Calculated properties

## Rh2 Sb1 Se8 [#2]
PET-OMAD-S (machine-learned potential) results
remark: doubtful: the cell and its end members may not have kept one structure
E_mix (ref. Rh₃Se₈ and Sb₃Se₈, both R3̄): 33.38 meV atom⁻¹